Calculated properties

- LaPd<sub>3</sub>Se<sub>4</sub> [Pm-3n], +0.75% equibiaxial strain in (110): DFT-PBE calculated density 7.064 g/cm³, mean nearest-neighbor separation 2.592 angstrom, shortest Se nearest-neighbour distance 2.521 angstrom, maximum first-shell Se–neighbour separation r<sub>max</sub> 2.527 angstrom, strain along the (110) plane normal -0.867 %